DFT results

Compound, Case, Theory, Remark, Result
amorphous form of InGaZnO4, "O vacancy holding one H (charge 0; as H on metal; the missing O was bonded to 1 In, 2 Ga and 1 Zn; nearest metals Ga at 1.8 Å, Zn at 2.1 Å, In at 2.3 Å, Ga at 2.4 Å and In at 3.3 Å)", HSE06 on r2SCAN geometries, not checked against measurements; a learned potential made the glass; it may ionize in a larger cell; this form is never the stable one in HSE06, "root-mean-square width of the entire electron spin resonance spectrum arising from indium, gallium and hydrogen hyperfine interactions 376.7 mT; rms width of the whole ESR spectrum from In, Ga and H hyperfine coupling with the dominant nucleus omitted 16.4 mT; effective fraction of the ~170-atom cell over which the spin is delocalised (participation ratio) 0.044"
amorphous In-Ga-Zn-O (In:Ga:Zn = 2:1:1), "O vacancy with one H 2.3 Å away (charge 0; as H on metal; the missing O was bonded to 4 In; the metals nearest to the vacant site are In at 1.9 Å, In at 2.3 Å, In at 2.6 Å, In at 2.8 Å and In at 3.5 Å)", LAK on r2SCAN geometries, not checked against measurements; a learned potential made the glass; this form is never the stable one in HSE06, "root-mean-square width of the entire electron spin resonance spectrum arising from indium, gallium and hydrogen hyperfine interactions 338.3 mT; rms width of the whole ESR spectrum from In, Ga and H hyperfine coupling with the dominant nucleus omitted 25.4 mT; effective fraction of the ~170-atom cell over which the spin is delocalised (participation ratio) 0.039"
amorphous In-Ga-Zn oxide (In:Ga:Zn = 1:3:6), "O vacancy with one H 2.8 Å away (charge 0; as H on metal; the missing O was bonded to 2 In, 1 Ga and 1 Zn; the metals nearest to the vacant site are In at 1.2 Å, Zn at 1.9 Å, Ga at 2.5 Å, In at 3.2 Å and Zn at 3.4 Å)", r2SCAN meta-GGA, not checked against measurements; a learned potential made the glass; it may ionize in a larger cell; this form is never the stable one in HSE06, "root-mean-square width of the entire electron spin resonance spectrum arising from indium, gallium and hydrogen hyperfine interactions 425.0 mT; rms width of the whole ESR spectrum from In, Ga and H hyperfine coupling with the dominant nucleus omitted 19.5 mT; effective fraction of the ~150-atom cell over which the spin is delocalised (participation ratio) 0.059"